| crystal | space group | system | method | calculated E_g [eV] |
|---|---|---|---|---|
| antifluorite Rb2S | Fm-3m | (001) biaxial strain, ε = -1.6% | PBE+D3(BJ) | 2.1 |